compound & symmetry & system & theory & remark & result \\
\hline
ordered Sr₀.₅Ca₀.₅O (110) & #123 & 7.4 Å film & HSE06 & - & calculated lowest direct bandgap 3.572 eV \\
Cd₂HgS₃ (010) & #36 & 7.2 Å film & HSE06 & - & calculated bandgap 2.3 eV \\
MoPt5 & P-62m & (10-10) surface, 8.3 Å film & HSE06 & - & density of states within about 0.2 eV of the Fermi energy 0.791 states/eV per atom \\
ordered SrMg₀.₅Zn₀.₅ & - & (110) surface slab, about 8 Å thick, with Tl for the outermost Mg & r2SCAN & doubtful & density of states within about 0.2 eV of the Fermi energy 0.944 states/eV per atom \\
FePt₂Zn (110) & #123 & 5.9 Å film & PBEsol & - & magnetic moment per atom 0.9 μB/atom \\
YIrPtSi₂ (100) & #129 & 4.1 Å film & HSE12 & - & vacuum work function 4.4 eV \\
KCeSiS₄ & #11 & N atom occupying a S lattice site (site 2 of 3), 6.25% N & HSE06 & - & calculated electronic gap between occupied and empty levels 1.770 eV; total spin magnetic moment of the cell 3 Bohr magnetons; highest spin magnetic moment among all atomic sites 0.982 Bohr magnetons \\
Mo2V2S3Se5 & P3m1 & Fe substituting for V (next to 6 Se), 1 in 6 & r²SCAN+D3(BJ) & doubtful & substitutional energy 1.6 eV \\
Hf₂InTe₄ & #10 & Ti atom occupying a Hf lattice site (site 1 of 2), 1 in 8 & HSEsol & - & density of states within about 0.4 eV of the Fermi energy 0.370 states/eV per atom \\
Ba2P7I & P21/m & S substituting for P (site 5 of 5), 1 in 28 & r2SCAN & - & calculated electronic gap between occupied and empty levels 0.507 eV \\
Ba2PtAs2 & C2/m & (010) surface, 8.5 Å film & vdW-DF3-opt1 & - & vacuum work function 3.1 eV \\
DyNi₂P₂ & #139 & - & MS0 & - & formation energy -1.0 eV/atom \\